Simulation summary

r²SCAN+rVV10 gives the etch step (*O)SiF3 + NH3(g) → *OH + SiF3(NH2)(g) (NH3 breaking the last Si-O back bond; once the site has reacted with 2 HF) on α-cristobalite SiO2(101) slab terminated by 4.9 single Si–OH groups per nm² of surface (1.63 nm² cell) a computed band gap of the thin slab before the reaction step, including surface states of 6.63 eV, a computed electronic gap of the thin slab model at the TS geometry, counting surface states of 5.78 eV and a computed E_g (thin slab with surface states, after the step, any gaseous product desorbed) of 6.45 eV.
HSE06-D3(BJ)//r²SCAN+rVV10 predicts that the reaction B(CH3)3(g) → B(CH3)2* + CH3* (dissociative adsorption) at the two atoms of one dimer (bare Si and bare Si) on otherwise H-covered Si(001)-2×1 (2.36 nm² cell) (remark: its k-points omit Γ, so the gap may be too wide) has a computed thin-slab band gap including surface states before the reaction of 1.55 eV, a highest occupied level of the slab relative to the vacuum level before the reaction of -5.34 eV, a lowest unoccupied eigenvalue of the slab prior to the step (E_vac = 0) of -3.79 eV, a computed E_gap (thin slab, incl. surface states, TS) of 2.23 eV and a computed HOMO–LUMO gap of the thin slab with adsorbed reaction products (including surface states) of 2.40 eV.